Computed values

SevenNet-0 (machine-learned potential) run on rhombohedral PbGe2Si5 (space group R3m) finished: elastic constant C44 = 2.06 GPa
Stillinger-Weber (force field) run on Zn6SeTe5 (space group P3m1) finished: elastic constant C44 = 21.96 GPa, Poisson's ratio (Hill average) = 0.325, longitudinal speed of sound in a polycrystal = 4.007 km/s, transverse speed of sound in a polycrystal = 2.041 km/s, elastic Debye temperature = 225.9 K
PET-OMat-S (machine-learned potential) run on Ru2Ir2Co (space group R3m) finished: elastic constant C44 = 152.8 GPa, Poisson's ratio (Hill average) = 0.237, longitudinal speed of sound in a polycrystal = 5.707 km/s, transverse speed of sound in a polycrystal = 3.352 km/s, elastic Debye temperature = 463.4 K
PET-OMat-S (machine-learned potential) run on rhombohedral AgCu2Co2 (space group R3m) finished: elastic constant C44 = 39.96 GPa, Poisson's ratio (Hill average) = 0.339, longitudinal speed of sound in a polycrystal = 4.782 km/s, transverse speed of sound in a polycrystal = 2.359 km/s, elastic Debye temperature = 337.5 K
PET-OMat-S (machine-learned potential) run on trigonal Y3Sc2GaN6 (space group P3m1) finished: elastic constant C44 = 77.23 GPa
SevenNet-0 (machine-learned potential) run on rhombohedral RuCo2TiSi4 (space group R-3m) finished: elastic constant C44 = 53.61 GPa
PET-OMat-S+D3(BJ) (machine-learned potential) run on trigonal SnSSe (space group P3m1), lattice fixed to that of GeSSe finished: elastic constant C44 = 8.18 GPa, Poisson's ratio (Hill average) = 0.327
PET-OMAD-S (machine-learned potential) run on rhombohedral Hg4MgSeTe4 (space group R3m) finished: elastic constant C44 = 8.77 GPa
PET-OMAD-S+D3(BJ) (machine-learned potential) run on trigonal In4Te2SeS (space group P3m1), P3m1 configuration, 12% heteroatomic pairs finished: elastic constant C44 = 10.48 GPa, highest zone-centre vibration of the computed cell = 240.3 cm⁻¹, energy relative to the P3m1 order with 25% unlike pairs = -0.383 meV/atom
SevenNet-0 (machine-learned potential) run on Sn2CGe (space group R3m) (remark: doubtful: it relaxed to a cell whose proportions differ from the given one's by over 8%) finished: elastic constant C44 = 16.89 GPa, Poisson's ratio (Hill average) = 0.383, Vickers hardness (empirical estimate) = 2.606 GPa, longitudinal speed of sound in a polycrystal = 3.832 km/s, transverse speed of sound in a polycrystal = 1.668 km/s, elastic Debye temperature = 201.5 K
GFN1-xTB (tight binding) run on trigonal In2AlP2As (space group P3m1) finished: elastic constant C44 = 21.00 GPa
DFT (PBEsol) run on trigonal CdHgZnTe3 (space group P3m1) finished: elastic constant C44 = 14.30 GPa, Poisson's ratio (Hill average) = 0.337, longitudinal speed of sound in a polycrystal = 3.146 km/s, transverse speed of sound in a polycrystal = 1.561 km/s, elastic Debye temperature = 164.1 K
SevenNet-0 (machine-learned potential) run on trigonal Li6CdGa5 (space group P3m1) finished: elastic constant C44 = 3.58 GPa, Poisson's ratio (Hill average) = 0.437, longitudinal speed of sound in a polycrystal = 3.041 km/s, transverse speed of sound in a polycrystal = 1.016 km/s, elastic Debye temperature = 137.0 K
RPBE run on cubic titanium mononitride (space group Fm-3m), lattice fixed to that of InN finished: elastic constant C44 = 106.2 GPa
DFT (PBEsol) run on cubic LuMg3 (space group Pm-3m) finished: elastic constant C44 = 41.82 GPa, Poisson's ratio (Hill average) = 0.336
PET-MAD-S 1.6 (machine-learned potential) run on tetragonal Pt2CuAl (space group I-4m2) finished: elastic constant C44 = 41.94 GPa, Poisson's ratio (Hill average) = 0.385, longitudinal speed of sound in a polycrystal = 4.215 km/s, transverse speed of sound in a polycrystal = 1.825 km/s, elastic Debye temperature = 254.1 K
MACE-MPA-0 (machine-learned potential) run on Bi2RuFeO6 (space group R3) finished: elastic constant C44 = 45.49 GPa
PET-OMat-S (machine-learned potential) run on rhombohedral PbSi4C5 (space group R3m) finished: elastic constant C44 = 106.8 GPa
PET-OMat-S+D3(BJ) (machine-learned potential) run on tetragonal BaCa2PAs (space group P4mm) finished: elastic constant C44 = 2.06 GPa, Poisson's ratio (Hill average) = 0.369, longitudinal speed of sound in a polycrystal = 3.591 km/s, transverse speed of sound in a polycrystal = 1.636 km/s, elastic Debye temperature = 167.4 K
PET-OMat-S (machine-learned potential) run on tetragonal Li12WMoN8 (space group P-4m2) finished: elastic constant C44 = 68.69 GPa, Poisson's ratio (Hill average) = 0.158, longitudinal speed of sound in a polycrystal = 7.046 km/s, transverse speed of sound in a polycrystal = 4.490 km/s, elastic Debye temperature = 683.0 K
PET-MAD-S 1.6 (machine-learned potential) run on tetragonal Hg2PbP2 (space group P-4m2) finished: elastic constant C44 = 9.60 GPa
PET-OMAD-S (machine-learned potential) run on rhombohedral Pb3CdSSe3 (space group R3m) finished: elastic constant C44 = 30.95 GPa, Poisson's ratio (Hill average) = 0.329, longitudinal speed of sound in a polycrystal = 3.212 km/s, transverse speed of sound in a polycrystal = 1.621 km/s, elastic Debye temperature = 182.4 K
SevenNet-l3i5+D3(BJ) (machine-learned potential) run on rhombohedral Na2BiNbO6 (space group R3) finished: elastic constant C44 = 50.70 GPa, Poisson's ratio (Hill average) = 0.309, longitudinal speed of sound in a polycrystal = 5.839 km/s, transverse speed of sound in a polycrystal = 3.067 km/s, elastic Debye temperature = 437.9 K
PET-OMAD-S (machine-learned potential) run on hexagonal TaW2CN2 (space group P-6m2) finished: elastic constant C44 = 207.0 GPa, Poisson's ratio (Hill average) = 0.259, longitudinal speed of sound in a polycrystal = 6.358 km/s, transverse speed of sound in a polycrystal = 3.627 km/s, elastic Debye temperature = 550.9 K